According to BEEF-vdW, a chlorine atom occupying a fluorine lattice site (Cl_F) (site 2 of 3) in cryolite-type sodium hexafluoronickelate(III) (1 in 24) has a net spin moment of the cell of 3.999 μB and a largest spin moment on one atom of 0.778 μB.
According to LDA, Mn substituting for Nb in Nb2C [P-3m1] (1 in 18) (remark: doubtful) has a net spin moment of the cell of 1.474 μB.
At the r2SCAN level, a neutral Ga vacancy (site 4 of 5) in Ga5Al2Sb7 [R3m] (42-atom cell) (remark: doubtful) shows a net spin moment of the cell of 1 μB.
At the r2SCAN+rVV10 level, a neutral calcium-on-lanthanum antisite (Ca_La) in rhombohedral Ca2 Fe1 La1 O6 [R-3, rhombohedral] (40-atom cell) (remark: not the ground state) shows a net spin moment of the cell of 13 μB and a largest spin moment on one atom of 2.525 μB.
At the LDA level, a neutral C vacancy in RbAg3CdC6N6 [P312] (34-atom cell) shows a net spin moment of the cell of 2 μB and a largest spin moment on one atom of 1.838 μB.
At the r2SCAN level, a neutral tantalum self-interstitial (Ta_i) in monoclinic tantalum(IV) chloride [C2/m, monoclinic] (40-atom cell) shows a net spin moment of the cell of 1 μB and a largest spin moment on one atom of 0.188 μB.
At the r2SCAN level, a lead atom occupying an aluminum lattice site (Pb_Al) in tetragonal Ag1 Al1 S4 Si1 [I-4, tetragonal] (1 in 5) shows a net spin moment of the cell of 0.999 μB and a largest spin moment on one atom of 0.128 μB.
At the r2SCAN level, a phosphorus atom occupying an oxygen lattice site (P_O) (next to 1 Ti and 3 Zn) in ordered inverse spinel dizinc titanate (1 in 16) shows a net spin moment of the cell of 1 μB and a largest spin moment on one atom of 0.379 μB.
At the r2SCAN level, a neutral manganese vacancy defect (Vac_Mn) in monoclinic Cl2 Mn2 S1 [C2/m, monoclinic] (30-atom cell) shows a net spin moment of the cell of 3 μB and a largest spin moment on one atom of 4.468 μB.
At the PBEsol level, a lead atom occupying an indium lattice site (Pb_In) in monoclinic Br4 In1 K2 Na1 [P2/m, monoclinic] (1 in 4) shows a net spin moment of the cell of 1 μB and a largest spin moment on one atom of 0.371 μB.
According to PBEsol, a boron atom occupying a beryllium lattice site (B_Be) (site 1 of 2) in monoclinic Be2 Mg1 Te3 [Cc, monoclinic] (1 in 12) (remark: doubtful) has a net spin moment of the cell of 0.169 μB and a largest spin moment on one atom of 0.040 μB.
At the mTASK level, Se substituting for S (site 1 of 2) in Mg5MnS6 [C2/m] (16.7% Se) shows a net spin moment of the cell of 5.001 μB and a largest spin moment on one atom of 4.622 μB.
At the MS1 level, an antimony atom occupying a silicon lattice site (Sb_Si) (site 1 of 4) in triclinic silicon dioxide [P1, triclinic] (1 in 16) shows a net spin moment of the cell of 1 μB and a largest spin moment on one atom of 0.230 μB.
At the PBEsol level, Ti substituting for Gd in GdVO4 [I41/amd] (1 in 6) shows a net spin moment of the cell of 36 μB and a largest spin moment on one atom of 6.876 μB.
According to PBEsol+D3(BJ), a gold atom occupying a germanium lattice site (Au_Ge) in tetragonal germanium(IV) sulfide [P42/nmc, tetragonal] (1 in 8) (remark: doubtful: it relaxed to a cell whose proportions differ from the given one's by over 8%) has a net spin moment of the cell of 0.880 μB and a largest spin moment on one atom of 0.065 μB.
According to HSE06, a niobium atom occupying a barium lattice site (Nb_Ba) in perovskite barium tin oxide (1 in 8) (remark: doubtful) has a net spin moment of the cell of 1.998 μB and a largest spin moment on one atom of 1.402 μB.
According to LAK, a neutral hydrogen vacancy defect (Vac_H) in tetragonal Ba8 H2 O1 Sb4 [I4/mmm, tetragonal] (30-atom cell) has a net spin moment of the cell of 1 μB and a largest spin moment on one atom of 0.044 μB.
According to HSEsol, a selenium atom occupying a chlorine lattice site (Se_Cl) in tetragonal Cl1 Pr1 Te1 [P4/nmm, tetragonal] (25% Se) (remark: doubtful: the k-mesh, or the interpolation on it, may be too coarse) has a net spin moment of the cell of 7.75 μB.
According to r2SCAN+D3(BJ), a neutral H interstitial in KAcCl4 [P4/mmm] (24-atom cell) has a net spin moment of the cell of 1 μB and a largest spin moment on one atom of 0.879 μB.
At the PBEsol level, a neutral iodine vacancy defect (Vac_I) (site 2 of 2) in monoclinic Au1 Cl1 I2 Rb4 [P2/m, monoclinic] (32-atom cell) shows a net spin moment of the cell of 0.995 μB and a largest spin moment on one atom of 0.025 μB.
At the r2SCAN level, a neutral fluorine vacancy defect (Vac_F) (12-fold site) in beta2-Na2ThF6 (27-atom cell) shows a net spin moment of the cell of 1 μB and a largest spin moment on one atom of 0.115 μB.
At the LDA level, a zirconium atom occupying an yttrium lattice site (Zr_Y) in rhombohedral Cl6 In2 K1 Y1 [R3, rhombohedral] (1 in 4) shows a net spin moment of the cell of 0.997 μB and a largest spin moment on one atom of 0.611 μB.
At the DD-PBE0 level, a neutral tellurium-on-chlorine antisite (Te_Cl) in trigonal Cl1 Sb1 Te1 [P3m1, trigonal] (27-atom cell) shows a net spin moment of the cell of 1 μB and a largest spin moment on one atom of 0.342 μB.
At the TASK level, a neutral sodium vacancy defect (Vac_Na) in orthorhombic sodium iodate [Pnma, orthorhombic] (40-atom cell) shows a net spin moment of the cell of 1 μB and a largest spin moment on one atom of 0.451 μB.
At the r2SCAN+rVV10 level, a carbon atom occupying a sulfur lattice site (C_S) in kesterite copper zinc tin sulfide (1 in 16) (remark: doubtful) shows a net spin moment of the cell of 0.178 μB and a largest spin moment on one atom of 0.065 μB.
According to PBEsol, a neutral oxygen vacancy defect (Vac_O) (site 2 of 3) in monoclinic Cs4 Fe2 O5 [C2/c, monoclinic] (44-atom cell) (remark: not the ground state; doubtful: the moment doesn't fit the electron count, so bands are partly filled on this k-mesh) has a net spin moment of the cell of 36.78 μB and a largest spin moment on one atom of 3.516 μB.
At the r2SCAN level, a sulfur atom occupying an oxygen lattice site (S_O) (next to 2 Ge) in orthorhombic Gd1 Ge2 Mn1 O7 [Cmme, orthorhombic] (1 in 28) (remark: doubtful: the cell isn't fully relaxed) shows a net spin moment of the cell of 44 μB and a largest spin moment on one atom of 6.933 μB.
According to MS-B86bl, a neutral hydrogen vacancy defect (Vac_H) (site 1 of 5) in Engel's salt (KMgH9C2O10) (46-atom cell) has a net spin moment of the cell of 1 μB and a largest spin moment on one atom of 0.336 μB.
At the MS1 level, a neutral osmium-on-antimony antisite (Os_Sb) in cubic Nb1 Os1 Sb1 [F-43m, cubic] (24-atom cell) shows a net spin moment of the cell of 1.071 μB and a largest spin moment on one atom of 0.248 μB.
At the PBEsol level, the neutral copper interstitial (Cu_i) in rhombohedral Na1 O6 Ru1 Sr3 [R-3c, rhombohedral] (44-atom cell) (remark: not the ground state) shows a net spin moment of the cell of 11 μB and a largest spin moment on one atom of 1.510 μB.
According to PBEsol, a nitrogen atom occupying an oxygen lattice site (N_O) (next to 1 Al and 1 Mo) in trigonal Al2 Mo1 O9 Sr3 [P-3m1, trigonal] (11.1% N) (remark: doubtful: the moment doesn't fit the electron count, so bands are partly filled on this k-mesh) has a net spin moment of the cell of 0.545 μB and a largest spin moment on one atom of 0.094 μB.
At the PBEsol level, a neutral potassium self-interstitial (K_i) in orthorhombic Ge1 K1 Rb1 Zn1 [Amm2, orthorhombic] (32-atom cell) (remark: doubtful) shows a net spin moment of the cell of 0.059 μB and a largest spin moment on one atom of 0.007 μB.